DFT results

Compound	Space group	System	Theory	Result
diamond (C)	-	Li_C defect, charge -1, spin 1, about Cs symmetry, nucleus: C with 3 C at 1.47 to 1.49 Å and 1 Li at 1.68 Å, 2.85 Å from the atom with the most spin	DFT-HSE06	isotropic ¹³C hyperfine coupling a 13.8 MHz; axial ¹³C hyperfine coupling b (A∥ = a + 2b) 7.37 MHz; net spin on the atom (in its Voronoi cell) 0.114 electrons; net s spin on the atom (in its PAW sphere) 0.006 electrons; net p spin on the atom (in its PAW sphere) 0.077 electrons
4H-SiC	P63mc	Be on Si's site next to vanadium (V, which isn't a vacancy) on Si's site, 4H polytype, charge 0, spin 1/2, on the hexagonal site of Si and the quasi-cubic site of Si, about C1 symmetry, nucleus: C with 3 Si at 1.86 Å, with the most spin	DD-PBE0 on HSE06 geometries	isotropic ¹³C hyperfine coupling a 57.9 MHz; axial ¹³C hyperfine coupling b (A∥ = a + 2b) 47.4 MHz; net spin on the atom (in its Voronoi cell) 0.510 electrons
hexagonal BN	-	C_B-C_N complex, at the measured lattice, charge +1, spin 1/2, about C2v symmetry, nucleus: C with 1 C at 1.43 Å and 2 B at 1.54 Å, part of the defect and with the most spin	DD-PBE0 on HSE06 geometries	isotropic ¹³C hyperfine coupling a 41.5 MHz; axial ¹³C hyperfine coupling b (A∥ = a + 2b) 51.4 MHz; net spin on the atom (in its Voronoi cell) 0.548 electrons